PBEsol gives Ta3NbN4O4 [Cm] a mean distance from Ta to its 6 nearest neighbours of 2.056 Å and a mean distance from Nb to its 6 nearest neighbours of 2.041 Å. PBE predicts that wolframite-type TaScO4 has a mean distance from Ta to its 6 nearest neighbours of 2.017 Å. PBE gives NbTaSc2Li4S8 [C2/m] a mean distance from Ta to its 6 nearest neighbours of 2.518 Å and a mean distance from Nb to its 6 nearest neighbours of 2.537 Å. r2SCAN+D3(BJ) gives W2Ta2SSe7 [Pm] a mean distance from Ta to its 6 nearest neighbours of 2.572 Å.